First-principles data

compound	symmetry	case	functional	remark	result
α-cristobalite SiO2(101) with 4.9 single silanols per nm²	-	band of the antisymmetric O-C stretch of CH bonded to two O (one mode per cell) at the reacting site after the step O-HfCl3* + HCOOH → O-HfCl2(O2CH)* + HCl (earlier: HfCl4 binds at O-H and loses Cl as HCl), 1.6 nm² cell	PBEsol	such values missed their lab check in r2SCAN+rVV10; another conformer than in r2SCAN+rVV10; the product may have lower forms	harmonic wavenumber 1564 cm-1
a-InGaZnO (In:Ga:Zn = 10:1:1)	-	O atom (bonded to 3 In and 1 Zn; 2.80 Å from the defect) at an O vacancy (charge 0; the missing O was bonded to 4 In; nearest metals In at 1.5 Å, In at 1.9 Å, In at 2.4 Å, In at 2.6 Å and In at 3.7 Å)	r2SCAN	such values missed their lab check; a learned potential made the glass; includes a lasting rearrangement of the glass; the sign means little, as η is near 1	quadrupole coupling C_Q of ¹⁷O 2.24 MHz; field-gradient asymmetry η 0.90
monoclinic zirconium(IV) oxide	P21/c	vacancy–silicon defect pair (Vac_O–Si_Zr), charge state 0, 3-fold coordinated O site, C1 symmetry	PBEsol at r2SCAN's lattice	-	mean distance from Si to 2 O neighbours (for the defect's Si) 1.729 Å
pristine Si0.5Ge0.5(100) with buckled dimers in a p(2×2) arrangement	-	C atom (in C2H5; bonded to 3 H and C) of reacted GaEt3 (split into C4H10Ga (on Ge) and C2H5 (on Si)), surface concentration Γ = 0.82 nm⁻²	r2SCAN ΔSCF on r2SCAN+rVV10 geometries	not checked against measurements; one random arrangement of the alloy; other products may be lower	core-level C 1s binding-energy shift (relative to C bonded to 3 H and C in gaseous GaEt3) -0.93 eV; initial-state part of the C 1s shift (relative to C bonded to 3 H and C in gaseous GaEt3) 0.83 eV; final-state (screening) part of the C 1s shift (relative to C bonded to 3 H and C in gaseous GaEt3) -1.76 eV
AlMe2(OiPr) adsorbed on bare θ-TaN(0001), ending in Ta	-	associative (non-dissociative) adsorption at 1.12 nm⁻²	rev-vdW-DF2	the same calculation in r2SCAN+rVV10 missed its lab check; counts from the monomer, though the vapour can be largely dimers; the surface is metastable, as it has a lower form; at best metastable, as a reacted form is lower in r2SCAN+rVV10	adsorption energy (negative if bound) -2.95 eV
interstitial H in a non-crystalline In-Ga-Zn mixed oxide (In:Ga:Zn = 5:1:6 by moles of metal)	-	structure 2, 162 atoms per cell, E_F = E_C, μ = ½E(H2)	DD-PBE0	a learned potential made the glass; the activation energy is too high, to judge by measurements	lowest formation energy plus long-range migration barrier (charge +1) 0.14 eV
an O vacancy near the interface of orthorhombic HfO2(100) on amorphous Al2O3	-	5.9 Å into the orthorhombic HfO2 from interface 1, at a site bonded to 3 Hf	HSE06	one site in one model; a metastable level; this method missed its lab check	vertical level above valence band of orthorhombic HfO2 (charge -1 to -2) 5.94 eV; relaxation energy after the vertical transition (charge -1 to -2) 0.80 eV; vertical level above valence band of orthorhombic HfO2 (charge -2 to -1) 4.29 eV; relaxation energy after the vertical transition (charge -2 to -1) 0.84 eV; mass-weighted displacement ΔQ between the charge states (-1/-2) 3.1 amu^½ Å
otherwise H-covered Si(110)	-	band of the Si-H stretch of SiH bonded to three Si (2 modes per cell) beside the reacting site before the step Ge2H6(g) → GeH3* + GeH3* (at two bonded surface atoms (bare Ge and bare Ge)), 1.3 nm² cell	PBEsol	not checked against measurements; rough, from few k-points	infrared intensity (per cell, summed over both in-plane directions) 160 km/mol
Y2O3 with an amorphous structure	-	one He atom, most stable site in a single supercell, center 2.43 Å from the nearest unperturbed host atom, shortest guest–host distance d(He–Y) = 2.46 Å	r2SCAN on r2SCAN+rVV10 geometries	not checked against measurements; a learned potential made the glass	solution energy (from the free gas, negative if bound) 0.21 eV
O vacancy with added H and F near the a-HfO2/a-SiO2 interface	-	in the amorphous HfO2, 1.2 Å away from interface 1	r2SCAN	one site in one model; a nearby site is lower; a lower state of another sort isn't counted; a lower structure may be missing; not checked against measurements	passivation reaction energy (negative if exothermic) exchanging atoms with H2 molecules and F2 molecules (Fermi level at mid-gap of amorphous HfO2) -5.18 eV; passivation reaction energy (negative if exothermic) from HF (Fermi level at mid-gap of amorphous HfO2) -2.36 eV
galena (lead monosulfide)	-	antimony substituting for lead	r2SCAN+rVV10 with HSE06 band edges + a hydrogenic model with r2SCAN's band mass	spin-orbit coupling matters here, and is left out; this method missed its lab check	transition level above valence band (+1/0) 0.80 eV; transition level below conduction band (+1/0) 0.00 eV
ferromagnetic Ni(111) slab with one Ag-for-Ni substitution 2.0 Å below the surface	-	-	BEEF-vdW on rescaled rev-vdW-DF2 geometries	the same calculation in rev-vdW-DF2 missed its lab check on pure metals	substitution energy (Ag taken from solid Ag, Ni returned to ferromagnetic solid Ni) 1.24 eV; segregation energy (from the like site 4.0 Å deep, negative if this site is favored) 0.01 eV
[WF4(OH)2]²⁻(aq)	-	S = 1 state in an octahedral environment	B3LYP-D4/C-PCM with no outer waters	-	highest harmonic wavenumber 3747 cm-1
a-InGaZnO4 at a low density of 5.24 g/cm³	-	O atom (of those within 4 Å) whose 1s level changes most at an O vacancy (charge +2)	r2SCAN with half a core hole	such values missed their lab check; a learned potential made the glass; some sites aren't minima in HSE06; most sites include a lasting rearrangement of the glass	onset of the O K-edge absorption (where the cross-section reaches 0.25 Mb, with 1 eV broadening, calibrated to ZnO's measured peak, mean over the 3 sites where it's bonded to 2 In, 1 Ga and 1 Zn) 531.26 eV; onset of the O K-edge absorption (where the cross-section reaches 0.25 Mb, with 1 eV broadening, calibrated to ZnO's measured peak, mean over the 4 sites where it's bonded to 2 In and 1 Zn) 531.05 eV; onset of the O K-edge absorption (where the cross-section reaches 0.25 Mb, with 1 eV broadening, calibrated to ZnO's measured peak, mean over the 3 sites where it's bonded to 2 In and 2 Zn) 531.36 eV; onset of the O K-edge absorption (where the cross-section reaches 0.25 Mb, with 1 eV broadening, calibrated to ZnO's measured peak, mean over the 5 sites where it's bonded to 1 In, 1 Ga and 1 Zn) 531.48 eV; centroid of the O K-edge absorption (over 528 to 548 eV, with 1 eV broadening, calibrated to ZnO's measured peak, mean over 35 sites) 538.75 eV; centroid of the O K-edge absorption (over 528 to 548 eV, with 1 eV broadening, calibrated to ZnO's measured peak, lowest of 35 sites) 537.77 eV
tetragonal strontium titanium trioxide	I4/mcm	scandium–sodium defect pair (Sc_Ti–Na_Sr), charge -1, spin 1/2, about C1 symmetry, nucleus: O with 1 Ti at 1.88 Å, 1 Sc at 2.06 Å, 1 Na at 2.70 Å and 2 Sr at 2.70 to 2.87 Å, 2.53 Å from the atom with the most spin	r2SCAN on HSE06 geometries	this charge is never the stable one; some of the distortion may be the host's own; in a test radical the isotropic part was over 25% off the all-electron value	isotropic ¹⁷O hyperfine coupling a -27.5 MHz; axial ¹⁷O hyperfine coupling b (A∥ = a + 2b) -24.8 MHz
reconstructed clean β-Ga2O3(010)	-	recoil ejection of Ga from the surface, Ga knocked outward at 0° to the surface normal, starting 0.29 Å below the highest atom, 4 Ga-O bonds to the substrate, 1.37 nm² supercell at 0 K	r2SCAN molecular dynamics	not checked against measurements	outward kinetic energy left to the Ga once it has escaped (estimated after a recoil of 15.96 eV) 2.25 eV